compound & system & theory & remark & result \\
\hline
α-cristobalite SiO2(101) with 4.9 single silanols per nm² & band of the antisymmetric N-C stretch of CH3 bonded to N (mixed with the rock of CH3 bonded to N; skeletal bend at Si bonded to C, two N and O; the lower in wavenumber of 2 such; one mode per cell) at the reacting site after the step O-H* + SiMe2(NMe2)2 → O-SiMe(NMe2)2* + CH4, 1.6 nm² cell & rev-vdW-DF2 & not checked against measurements; the product may have lower forms & IR band intensity per simulation cell (electric field along the surface normal) 0.4 km/mol \\
β-Si3N4(0001) covered with NH2 (6.0 nm⁻²) and NH (6.0 nm⁻²) & band of the symmetric C-H stretch of CH3 bonded to Si (2 modes per cell) at the reacting site after the step N-H* + SiMe3Cl → N-SiMe2Cl* + CH4, lateral cell size 1.5 nm² & rev-vdW-DF2 & not checked against measurements; the product may have lower forms & IR band intensity per simulation cell (electric field along the surface normal) 3.4 km/mol \\
Si(001)-(2×1) slab with the remaining surface sites passivated by hydrogen & band of the C-H stretch of CH bonded to C and Si (2 modes per cell) at the reacting site after the step C2H2(g) → C2H2* (at the two atoms of one dimer (bare Si and bare Si)), lateral cell size 2.4 nm² & r2SCAN+rVV10 & not checked against measurements; this method's intensities are noisy on Si and Ge, and weak ones by twofold or more; the product may have lower forms & IR band intensity per simulation cell (electric field along the surface normal) 14 km/mol \\
H-covered Ge(001)-2×1, with its top layer of Si & band of the Si-H stretch of SiH bonded to two Ge (one mode per cell) at the reacting site after the step H* + H* → H2(g) (with both atoms from the first of two neighbouring top atoms that aren't dimerised (SiH-H and SiH-H); each site atom also has an outer H), lateral cell size 2.6 nm² & DFT-PBEsol & not checked against measurements; the product may have lower forms; rough, from few k-points & in-plane infrared intensity Ix + Iy per cell 1.1 km/mol \\
hydroxylated α-Al2O3(0001), with 15.3 bridging OH per nm² & band of the antisymmetric Al-O stretch of OH bonded to two Al (mixed with the skeletal bend at Al bonded to six O; bend of OH bonded to two Al; one mode per cell) at the reacting site after the step O-H* + O-HfCl3* → (O)2HfCl2* + HCl (earlier: HfCl4 binds at O-H and loses Cl as HCl), 1.4 nm² cell & r2SCAN+rVV10 & not checked against measurements; the product may have lower forms; less sure, as it couples to atoms that were held & IR band intensity per simulation cell (electric field along the surface normal) 4.5 km/mol \\